| Compound | Symmetry | Case | Method | Remark | Result |
|---|---|---|---|---|---|
| tetragonal Ti2N | P42/mnm | Fe impurity, element-rich limits at μi = μi(pure element) or where a vacancy formation energy reaches zero, other compounds neglected | PBEsol on r2SCAN geometries | the same calculation in r2SCAN missed its lab check | equilibrium activation energy for diffusion by the Ti vacancy mechanism, relative to its most stable site (Ti-rich limit) 6.16 eV; N-rich equilibrium activation enthalpy of diffusion via V_Ti, with its most stable site as the zero of energy 3.75 eV |
| RuTi | Pm-3m | dissolved Hf, rich limits set by the pure elements or spontaneous vacancies, ignoring other compounds | PBEsol on r2SCAN geometries | the same calculation in r2SCAN missed its lab check | Ru-rich equilibrium activation enthalpy of diffusion via V_Ti, with its most stable site as the zero of energy 4.81 eV; equilibrium activation energy for diffusion by the Ti vacancy mechanism, relative to its most stable site (Ti-rich limit) 6.32 eV |
| hexagonal TiB2 | P6/mmm | Nb impurity, element-rich limits at μi = μi(pure element) or where a vacancy formation energy reaches zero, other compounds neglected | optB86b-vdW on r2SCAN geometries | the same calculation in r2SCAN missed its lab check; may not be converged with the cell's size; this route is in doubt | equilibrium activation energy for diffusion by the Ti vacancy mechanism, relative to its most stable site (Ti-rich limit) 12.22 eV; B-rich equilibrium activation enthalpy of diffusion via V_Ti, with its most stable site as the zero of energy 8.93 eV |
| hexagonal Ti5Si3 | P63/mcm | V impurity, element-rich limits at μi = μi(pure element) or where a vacancy formation energy reaches zero, other compounds neglected | PBEsol on r2SCAN geometries | the same calculation in r2SCAN missed its lab check | equilibrium activation energy for diffusion by the Ti vacancy mechanism, relative to its most stable site (Ti-rich limit) 6.06 eV; Si-rich equilibrium activation enthalpy of diffusion via V_Ti, with its most stable site as the zero of energy 4.72 eV |